ωB97M-V//ωB97X-D3(BJ) gives gaseous SiFBrI2 (name: bromofluorodiiodosilane) a vertical ionization energy of 9.84 eV and an adiabatic ionization energy of 9.55 eV. PBE0-D3(BJ)//ωB97X-D3(BJ) predicts that gaseous MoO2Et (name: ethyldioxomolybdenum) (remark: not checked against measurements) has a vertical ionization energy of 8.41 eV, an adiabatic ionization energy of 8.24 eV, a vertical electron affinity of 1.17 eV, an adiabatic electron affinity (the anion is rearranged) of 2.59 eV and an anion vertical detachment energy (the anion is rearranged) of 3.39 eV. PBE0-D3(BJ)//ωB97X-D3(BJ) gives gaseous TiCl3(OMe) (name: trichloro(methoxo)titanium) (remark: not checked against measurements) a vertical ionization energy of 10.88 eV, an adiabatic ionization energy of 10.55 eV, a vertical electron affinity of 1.45 eV, an adiabatic electron affinity of 2.17 eV and an anion vertical detachment energy of 2.75 eV. ωB97M-V//ωB97X-D3(BJ) predicts that gaseous SF2 (name: sulfur difluoride) (remark: not checked against measurements) has a vertical ionization energy of 10.25 eV and an anion vertical detachment energy of 3.25 eV. PBE0-D3(BJ)//ωB97X-D3(BJ) predicts that gaseous CaBr (name: calcium monobromide) (remark: not checked against measurements) has a vertical ionization energy of 6.04 eV, an adiabatic ionization energy of 5.99 eV, a vertical electron affinity of 1.14 eV, an adiabatic electron affinity of 1.20 eV and an anion vertical detachment energy of 1.22 eV. r2SCAN-D4//ωB97X-D3(BJ) predicts that gaseous OsCl4 (name: osmium tetrachloride) (remark: not checked against measurements; a ground state's spin is unsure) has a vertical ionization energy of 9.46 eV, an adiabatic ionization energy of 8.72 eV, a vertical electron affinity of 3.37 eV and an adiabatic electron affinity of 3.79 eV. CCSD(T)//ωB97X-D3(BJ) predicts that gaseous CoCl2 (name: cobalt dichloride) (remark: not checked against measurements) has a vertical ionization energy of 10.70 eV, an adiabatic ionization energy of 10.61 eV, a vertical electron affinity of 2.46 eV, an adiabatic electron affinity of 2.48 eV and an anion vertical detachment energy of 2.73 eV. r2SCAN-D4//ωB97X-D3(BJ) predicts that gaseous GeH2(PMe3) (name: dihydrido(trimethylphosphine)germanium) (remark: not checked against measurements) has a vertical ionization energy of 7.49 eV and an adiabatic ionization energy of 6.74 eV. B2GP-PLYP-D3(BJ)//ωB97X-D3(BJ) gives gaseous RhOF (name: fluorooxorhodium) (remark: not checked against measurements; spin-contaminated) a vertical ionization energy of 11.26 eV and an adiabatic ionization energy of 10.36 eV. PBE0-D3(BJ)//ωB97X-D3(BJ) gives gaseous HNO (name: nitroxyl) (remark: not checked against measurements) a vertical ionization energy of 10.43 eV, an adiabatic ionization energy of 10.01 eV, an adiabatic electron affinity of 0.52 eV and an anion vertical detachment energy of 0.99 eV. ωB97M-V//ωB97X-D3(BJ) predicts that gaseous (COF)2 (name: oxalyl fluoride) has a vertical ionization energy of 12.51 eV, an adiabatic ionization energy of 12.02 eV and an adiabatic electron affinity of 1.49 eV. PBE0-D3(BJ)//ωB97X-D3(BJ) predicts that gaseous As(OMe) (name: methoxoarsenic) (remark: not checked against measurements) has a vertical ionization energy of 8.30 eV, an adiabatic ionization energy of 8.07 eV, a vertical electron affinity of 0.72 eV, an adiabatic electron affinity of 0.84 eV and an anion vertical detachment energy of 0.90 eV. PBE0-D3(BJ)//ωB97X-D3(BJ) gives gaseous SbOBr2 (name: dibromooxoantimony) (remark: not checked against measurements; not a one-electron transition, so may not be a spectrum's first strong band) a vertical ionization energy of 10.07 eV. B2GP-PLYP-D3(BJ)//ωB97X-D3(BJ) predicts that gaseous TiCl3I (name: trichloroiodotitanium) has a vertical ionization energy of 10.05 eV. PBE0-D3(BJ)//ωB97X-D3(BJ) predicts that gaseous CoCp(C2H4) (name: (cyclopentadienyl)(ethylene)cobalt) (remark: not checked against measurements) has a vertical ionization energy of 7.28 eV, an adiabatic ionization energy of 6.73 eV, a vertical electron affinity of 0.04 eV, an adiabatic electron affinity of 0.46 eV and an anion vertical detachment energy of 0.53 eV. ωB97M-V//ωB97X-D3(BJ) gives gaseous La(iPrCp)3 (name: tris(isopropylcyclopentadienyl)lanthanum) (remark: not checked against measurements; far from the other functionals) a vertical ionization energy of 7.36 eV.